| Crystal | Symmetry | Case | Theory | Cell volume per atom [Å³ per atom] |
|---|---|---|---|---|
| FeBiTe | P2$_{1}$/c | - | PET-OMat-S (machine-learned potential) | 21.9 |
| La$_{2}$Au$_{6}$Al | P$\bar{3}$m1 | ε_[0001] = -0.8%, uniaxial | DFT (r2SCAN) | 21.7 |
| ordered Cd$_{0.8}$Hg$_{0.2}$S$_{0.2}$Te$_{0.8}$ | Cm | - | DFT (r2SCAN) | 33.1 |
| Cu$_{2}$MnSiSe$_{4}$ | I$\bar{4}$2m | - | MACE-MPA-0 (machine-learned potential) | 22.1 |
| MoAl$_{8}$ | I4/mmm | - | DFT (r2SCAN) | 15.6 |
| CSe$_{2}$ | P4$_{2}$/mnm | - | HSE06+D3 | 35.7 |
| Sc$_{2}$MnCuSi$_{4}$ | Amm2 | (001) plane strained biaxially by +2.4% | DFT-PBEsol | 14.7 |
| 3R-InSe | - | ε_[1$\bar{1}$00] = -1%, uniaxial | HSE06+D3 | 29.9 |
| SnHfBr$_{6}$ | C2/m | - | DFT (LDA) | 30.5 |
| Pb$_{2}$HgS$_{2}$Br$_{2}$ | C2/m | - | r2SCAN+rVV10 | 29.8 |
| Ti3Co2NiSi3 | Cm | -0.75% biaxial strain in the (001) plane | DFT-PBEsol | 14.1 |
| Fe$_{3}$Co$_{2}$Ni$_{7}$ | C2 | - | MEAM (force field) | 11.2 |
| InSbP$_{2}$O$_{8}$ | C2/m | - | DFT-PBEsol | 14.8 |
| Ta$_{4}$Nb$_{7}$ | P$\bar{1}$ | at 12 GPa | DFT (r2SCAN) | 17.0 |
| CaFeSb2O6 | R3 | - | vdW-DF-C09 | 13.3 |
| Au2Ag3 | R-3m | - | SevenNet-l3i5 (machine-learned potential) | 18.0 |